DFT results

CdHg3Te4 (space group R3m) (at 1.5 GPa) was studied in GGA-PBEsol (remark: without LO-TO splitting), where its highest zone-center phonon equals 156 cm⁻¹. Within r²SCAN, SrMg2H6 (space group P4/mmm, No. 123) (at 8 GPa) is found to have a computed smallest direct gap of 3.181 eV.